At the BEEF-vdW level, the hafnium nickel phosphide Hf4NiP in P4/mcc, #124 shows a DOS near EF (about ±0.4 eV) of 0.838 states/eV per atom.
At the AM05 level, ordered Hf1.5Ti0.5CS in P-3m1, #164 (P-3m1 order with 5% unlike pairs) shows a DOS near EF (about ±0.4 eV) of 0.229 states/eV per atom.
At the HSE06 level, Ti3AlC2 in P63/mmc (-3% biaxial strain in the (11-20) plane, other dimensions held) shows a DOS near EF (about ±0.4 eV) of 0.213 states/eV per atom, a strain energy of 33.37 meV per atom and an average in-plane stress (tensile positive) of -15.25 GPa.
At the r2SCAN level, ScNbZr2Ti4As4 in Amm2, #38 shows a DOS near EF (about ±0.4 eV) of 0.585 states/eV per atom.